Computed values

Task: estimate the DFT-PBEsol result for SiO$_{2}$ (space group Ama2) (pressure: 8 GPa) (remark: doubtful).
Answer: hole effective mass m$_{h}$* harmonically averaged over directions 4.064 m0

Q: What does DFT-r2SCAN give for Zr$_{3}$Pt$_{2}$NiGe$_{3}$ (space group P3m1) (biaxially strained by -0.5% in the (11$\bar{2}$0) plane)?
A: The hole effective mass m$_{h}$* harmonically averaged over directions is 0.491 m0, the strain-induced change in total energy is 0.793 meV per atom and the half-trace of the in-plane stress tensor (compression negative) is -1.374 GPa.

Task: estimate the TASK result for C$_{6}$Cl$_{4}$O$_{6}$Ru$_{2}$ (space group C2/m) (pressure: 2 GPa) (remark: doubtful).
Answer: hole effective mass m$_{h}$* harmonically averaged over directions 4.350 m0

Task: estimate the DFT-PBEsol result for Yb$_{2}$FeH$_{6}$ (space group Fm$\bar{3}$m) (remark: doubtful).
Answer: hole effective mass m$_{h}$* harmonically averaged over directions 6.244 m0

Q: What does DFT-r2SCAN give for BeO (space group P42/mnm)?
A: The hole effective mass m$_{h}$* harmonically averaged over directions is 1.238 m0 and the median photon energy hν for optical transitions is 15.16 eV.

Q: What does DFT-PBEsol give for double perovskite MgLa$_{2}$GeO$_{6}$ (remark: doubtful)?
A: The hole effective mass m$_{h}$* harmonically averaged over directions is 1.645 m0.

Task: estimate the rVV10 result for C$_{10}$H$_{15}$N$_{3}$O$_{8}$ (space group P1) (remark: doubtful).
Answer: hole effective mass m$_{h}$* harmonically averaged over directions 5.225 m0

Task: estimate the DFT-r2SCAN result for Pb2Al2O5 (space group Immm).
Answer: hole effective mass m$_{h}$* harmonically averaged over directions 1.877 m0

Q: What does TASK give for KAgC$_{2}$N$_{2}$ (space group R$\bar{3}$m) (uniaxial strain ε = -1% along [1$\bar{1}$00])?
A: The hole effective mass m$_{h}$* harmonically averaged over directions is 3.569 m0.

Task: estimate the DFT-PBEsol result for Cs$_{2}$Ag$_{2}$HfS$_{4}$ (space group C222).
Answer: hole effective mass m$_{h}$* harmonically averaged over directions 0.874 m0

Task: estimate the DFT-PBEsol result for MgCaSTe (space group Amm2).
Answer: hole effective mass m$_{h}$* harmonically averaged over directions 0.317 m0

Q: What does OFR2 give for ZnSnAsP (space group I2$_{1}$2$_{1}$2$_{1}$) (+3.6% [100] uniaxial strain, lateral dimensions fixed) (remark: doubtful: the gap is so narrow that the bands may be inverted)?
A: The hole effective mass m$_{h}$* harmonically averaged over directions is 0.070 m0.

Task: estimate the rVV10 result for CuScBrI$_{3}$ (space group P1).
Answer: hole effective mass m$_{h}$* harmonically averaged over directions 1.301 m0

Q: What does LAK give for MgIn$_{2}$ZrN$_{4}$ (space group Pmm2)?
A: The hole effective mass m$_{h}$* harmonically averaged over directions is 0.800 m0.

Task: estimate the DFT-r2SCAN result for Mg$_{2}$Cd$_{2}$S$_{3}$Se (space group R3m).
Answer: hole effective mass m$_{h}$* harmonically averaged over directions 0.529 m0 and median photon energy hν for optical transitions 6.686 eV

Q: What does DFT-PBEsol give for Sr$_{10}$N$_{4}$SeS$_{3}$ (space group P1)?
A: The hole effective mass m$_{h}$* harmonically averaged over directions is 1.919 m0.